DFT results

r2SCAN-D4//ωB97X-D3(BJ) run on gas-phase conversion of WBr4I to WBr3I2 via protonolysis by HI with release of HBr (remark: the same calculation in ωB97M-V missed its lab check on transition metals' reaction enthalpies; strong spin-orbit coupling is left out) finished: 298 K reaction enthalpy = 6.6 kJ/mol
DFT-r2SCAN run on amorphous Ga-Zn oxide (Ga:Zn = 1:1), Ga atom (bonded to 4 O; 3.36 Å from the defect) at an O vacancy holding one H (charge -1; as H on metal; the missing O was bonded to 2 Ga and 1 Zn; nearest metals Ga at 1.4 Å, Ga at 2.0 Å, Zn at 2.0 Å, Ga at 3.3 Å and Ga at 3.5 Å) (remark: such values missed their lab check; a learned potential made the glass; metals trap two of the electrons; includes a lasting rearrangement of the glass) finished: NQCC C_Q for Ga-71 = 18.7 MHz, EFG asymmetry parameter η = 0.48
LAK on r2SCAN geometries run on amorphous In-Ga-Zn-O (In:Ga:Zn = 4:1:1), O atom (bonded to 2 In and 1 Ga at 1.85 to 2.17 Å), melt-quench model no. 7, without defects (remark: such values missed their lab check; a learned potential made the glass) finished: NQCC C_Q for ¹⁷O = 4.79 MHz
RPBE//rev-vdW-DF2 run on NH3* + O* → NH2* + OH* over the Mo/Si-terminated (110) face of tetragonal MoSi2 (remark: not checked against measurements) finished: ΔEr (each adsorbed species calculated separately) = 0.54 eV
ωB97M-V//ωB97X-D3(BJ) run on gas-phase dissociative electron attachment e⁻ + Se(NEt2)(OH) → Se(OH) + NEt2⁻ (remark: not checked against measurements) finished: 0 K thermochemical limit for the reaction = 1.52 eV
ωB97X-D3(BJ) run on the gas-phase abstraction Cu(P(CH3)3)(acac) + O → Cu(CH3C(O)CHC(CH2)O)(P(CH3)3) + OH, acac: acetylacetonate finished: bond length r(C–H) (reactant 1, reacting bond) = 1.10 Å, C–H Mayer bond order in the first reactant (reacting bond) = 0.96, Hirshfeld charge q_Cu in reactant 1 = 0.29 e, Hirshfeld atomic charge of the carbon at the reaction centre in the first reactant = -0.12 e
DFT-PBEsol run on Ni (Fm-3m), in tension along [111], other stresses relaxed finished: length of the most stretched Ni–Ni bond at 12.5% tensile strain = 2.644 Å
DFT-r2SCAN run on (V_O + H) near the interface of GaN(0001) with overlying Al2O3, interface 1 between GaN (Ga face, (0001)) and amorphous Al2O3, 2.7 Å into the Al2O3 (remark: one site in one model; the carrier is trapped on other atoms nearby; not checked against measurements) finished: binding energy of H relative to a free H atom (positive if bound), charge state +1 before and after binding = 3.00 eV
ωB97X-D3(BJ) run on gas-phase insertion TaH3Cp2 + SiH2 → TaH2(SiH3)Cp2 finished: entropy of activation at 298 K and 1 bar (singlet pathway, from separated reactants) = -153.9 J/(mol K), ΔZPE‡ (singlet, relative to separated reactants) = 12.0 kJ/mol
HSE06 ΔSCF on r2SCAN geometries run on amorphous InGaZnO4, O atom (neighbours Ga at 1.91 Å (which has 3 O), Zn at 1.97 Å (4 O), In at 2.20 Å (6 O), Zn at 2.24 Å (5 O); 2.88 Å from the defect) at an O vacancy holding one H (charge -1; as H on metal; the missing O was bonded to 1 In, 1 Ga and 1 Zn; nearest metals Zn at 1.7 Å, In at 1.9 Å, Ga at 2.3 Å, Ga at 2.6 Å and Ga at 3.1 Å) (remark: not checked against measurements; a learned potential made the glass; it may ionize in a larger cell; metals trap two of the electrons, and in HSE06 such forms are almost never as stable as charge +1; without the cell's charged background, about 0.2 eV higher per unit of positive charge) finished: O 1s BE shift vs. mean O BE of the defect-free film = -0.11 eV
r2SCAN + transition-state theory run on interstitial H in amorphous In-Ga-Sn-O with an In:Ga:Sn atomic ratio of 4:1:1, model 1 (155 atoms/cell) (remark: a learned potential made the glass; not checked against measurements) finished: ratio of proton to deuteron diffusion coefficients at 100 °C = 1.7
DD-PBE0 on HSE06 geometries run on zircon (ZrSiO4), substitutional P impurity at the Si site neighboring a substitutional Y impurity at the Zr site, charge +1, spin 1/2, about Cs symmetry, nucleus: O with 1 Si at 1.59 Å, 1 Zr at 2.14 Å and 1 Y at 2.35 Å, 2.52 Å from the atom with the most spin finished: ¹⁷O isotropic hyperfine coupling constant = -1.01 MHz, axial component of the ¹⁷O hyperfine tensor, (A∥ − A_iso)/2 = -4.88 MHz, ¹⁷O quadrupolar coupling constant CQ = -2.97 MHz, spin density integrated over the atom's Voronoi cell = 0.028 electrons
r2SCAN+rVV10 run on adsorbed Ti monomer on Cu(111) stretched biaxially by 3% finished: d(ad–Cu), shortest, most stable site = 2.47 Å, perpendicular height over the clean surface's highest atom, in the most favorable site = 1.89 Å, Bader charge in the most favourable adsorption site = 0.95 e, magnitude of the adatom's Hirshfeld magnetic moment (spin only) at the lowest-energy site = 1.89 μB
DFT-r2SCAN run on fluorinated monoclinic HfO2(-111) surface with 18.3 F atoms per nm², one impact of a neutral 25 eV F atom, perpendicular incidence, target point 0.1 Å from the highest Hf, line 0.54 Å from F lying 1.8 Å above the top and 0.10 Å from Hf lying at the top, substrate at 0 K (remark: not checked against measurements; one trajectory, not a mean) finished: post-impact energy change, relaxed slab holding the F plus departed species at rest, referenced to the pristine slab plus free projectile = 1.82 eV
r2SCAN on HSE06 geometries run on diamond (C), Os at a substitutional site, charge -1, spin 1/2, about C3v symmetry, nucleus: C with 3 C at 1.50 Å and 1 Os at 1.82 Å, 1.82 Å from the atom with the most spin finished: spin density integrated over the atom's Voronoi cell = 0.173 electrons
HSE06-D3(BJ)//r2SCAN+rVV10 run on clean MgO(100) surface, ligand transfer O* + COCl2 → O-COCl* + Cl*, which hands Cl to a top Mg atom (originally bonded to 5 O), 1.41 nm² supercell (remark: not checked against measurements) finished: adsorption energy before reaction (negative if bound) = -0.60 eV, E(product) − E(separated reactants) = -1.69 eV
DFT-PBEsol run on NH2/H-terminated Si(100)-(2×1) (one of each per dimer, all NH2 on the same side of the dimer row), band of the umbrella of CH3 bonded to C (mixed with the wag of CH2 bonded to C and N; 3 modes per cell) at the reacting site after the step N-H* + Hf(NEtMe)4 → N-Hf(NEtMe)3* + HNEtMe, 1.2 nm² surface cell (remark: not checked against measurements; the product may have lower forms; rough, from few k-points) finished: per-cell infrared absorption intensity summed over x and y in the surface plane = 90 km/mol
DFT-r2SCAN run on interstitial Be in amorphous Ru50Ta50, seeded in the largest open-volume sites and relaxed, site-averaged (remark: a learned potential made the glass) finished: magnetic moment of Be at the saddle point of the lowest-barrier hop = 0 μB, closest-atom distance from Be at the transition state of the lowest-barrier diffusion hop = 2.21 Å
DD-RSH-CAM run on rutile GeO2 (P42/mnm), interstitial N (remark: a lower state may be missing; a further charge may be stable; this method missed its lab check) finished: highest stable defect charge state = 3 e
PBEsol ΔSCF on r2SCAN+rVV10 geometries run on bare α-Al2O3 (1-102) substrate, C atom (bonded to H and 2 C) of intact adsorbed acetylacetone (enol), coverage = 0.82/nm2 (remark: not checked against measurements; at best metastable, as a reacted form is lower) finished: C 1s binding energy shift relative to C bonded to H and 2 C in gas-phase acetylacetone = 0.61 eV
r2SCAN+rVV10 run on free-standing HfO2 slab (parent phase: monoclinic P21/c, orientation: (111), cation layers: 6), clean surfaces, 2 Gd substituting for Hf and 1 O vacancy per 49 Å² cell, dopants in the subsurface (second) cation layer (remark: not checked against measurements) finished: effective coordination number averaged over Gd sites = 6.55, mean Gd bond distance = 2.312 Å, average atoms-in-molecules (AIM) charge on gadolinium = 2.13 e, closest Gd···Gd contact distance = 3.54 Å, closest Gd-to-O-vacancy distance = 3.50 Å, mean bond-vector change far from the dopant atoms = 0.04 Å
r2SCAN+rVV10 with HSE06 band edges run on rhombohedral MoS2, substitutional Gd impurity at the Mo site (remark: a charge may not be stable; this method missed its lab check) finished: lowest stable net charge = -3 e
DFT-PBEsol run on cation-codoped polar orthorhombic HfO2 containing Al (6.25% of cation sites) and Mo (3.12% of cation sites), zero stress, single Hf29Al2MoO64 SQS, single domain, axis 1 ∥ long axis, axis 3 ∥ P (fluorite reference) (remark: not checked against measurements; uncertain, as one strain is very soft) finished: d33 = -2.3 pm/V, d31 = -6.9 pm/V, d32 = -2.0 pm/V, d15 = -6.1 pm/V, d24 = 8.7 pm/V
PBEsol on HSE06 geometries run on 3C-SiC (F-43m), Ni on Si's site, 3C polytype, charge -1, spin 3/2, about Td symmetry, nucleus: C with 4 Si at 1.88 to 1.90 Å, 4.76 Å from the atom with the most spin, mean of 12 alike finished: A_iso(¹³C) = 5.00 MHz, anisotropic ¹³C HFC A_aniso (A∥ = A_iso + 2A_aniso) = 0.88 MHz, spin density integrated over the atom's Voronoi cell = 0.023 electrons
DFT-r2SCAN run on amorphous In-Ga-Zn-O (In:Ga:Zn = 2:1:3), O atom (bonded to 1 In, 1 Ga and 1 Zn; 3.94 Å from the defect) at an O vacancy holding two H (charge 0; as two H on metals; the missing O was bonded to 2 In and 2 Zn; nearest metals In at 2.2 Å, In at 2.2 Å, Zn at 2.4 Å, Zn at 3.1 Å and Zn at 3.1 Å) (remark: such values missed their lab check; a learned potential made the glass) finished: NQCC C_Q for ¹⁷O = 4.88 MHz, EFG asymmetry parameter η = 0.59
DFT-r2SCAN run on hexagonal WC (P-6m2), substitutional Sn impurity at the W site, element-rich limits at μi = μi(pure element) or where a vacancy formation energy reaches zero, other compounds neglected (remark: not checked against measurements) finished: solution energy of Sn under W-rich conditions, relative to bulk Sn = 5.91 eV, solution energy of Sn under C-rich conditions, relative to bulk Sn = 5.45 eV
PBEsol on rescaled r2SCAN geometries run on cubic PtAl (P2_13), suspended (100)-oriented film, 3.9 nm in thickness,, at 300 K, transport along the less conducting in-plane <100> axis, 32 atomic layers thick, two Al/Pt surfaces each cut 0.92 Å above the adjacent Al/Pt layer (remark: not checked against measurements) finished: width-normalised Sharvin conductance GSh/W = 8.16 G₀/nm, ballistic Landauer conductance per cross-sectional area G/A = 0.162 ×10¹⁵ S/m², specific ballistic conductance (G/A) divided by its bulk value = 0.777, (σ/τ)/(σ/τ)_bulk at equal constant τ = 0.758
ωB97M(2) with measured sublimation enthalpies run on the reaction Pt(CH3)3Cp(g) + 2 CH3CH2OH(g) → Pt(s) + CpH(g) + 2 CH3CHO(g) + 3 CH4(g) (remark: the same calculation in ωB97M-V missed its lab check) finished: 298 K reaction enthalpy = -1.72 eV
HISS run on a regular Si-O bond near the interface of orthorhombic HfO2(100) on amorphous SiO2, 0.6 Å into the amorphous SiO2 from interface 1, total charge 0, reaction: among the atoms of Si-O + H2O, a step that breaks Hf-O, Hf-O and O-H and forms Hf-O and O-H (remark: one path at one site in one model; not checked against measurements) finished: energy of the initial state with respect to the neutral site plus free H2O = -0.97 eV, final-state energy on the reaction path, measured from the unreacted neutral site and isolated H2O = 0.60 eV
TASK run on O on N's site with added H near the interface of Al2SiO5 on GaN(0001), 4.1 Å into the GaN from interface 1, the Ga face, (0001), of GaN against Al2SiO5 (remark: one site in one model; a metastable level in HSE06; its depth differs with its charge; the same calculation in HSE06 missed its lab check) finished: +2/+1 CTL relative to the GaN VBM = 3.10 eV
rev-vdW-DF2 run on the reaction Mo(CH2CHCH2)Cp(CO)2* → Mo(CH2CHCH2)(CO)2* + (Cp)* on Mo(110) precovered with 4.6 O per nm², 1.75 nm² cell (remark: the barrier may be too high, as the path starts above the reactants' lowest state; DFT didn't follow the whole path) finished: length of the breaking Mo-C bond in the transition state = 2.30 Å, magnitude of the imaginary vibrational wavenumber at the saddle point, slab kept rigid = 72 cm-1, Q_ads^TS (Bader, net) = -2.81 e, zero-point energy contribution to the forward activation barrier = -0.13 eV
r2SCAN+rVV10 on rev-vdW-DF2 geometries run on bare CoSi2(111), ending in a Si-Co-Si trilayer, ordered monolayer of the carboxylic acid C13H26O2 (R-COOH → RCOO* + ½ H2, R = dodecyl) (remark: this kind of calculation missed its lab check; at one density or more, includes a rearrangement of the surface) finished: most favourable monolayer density in terms of energy per molecule (of 3.28, 4.1 and 5.47) = 4.10 molecules/nm²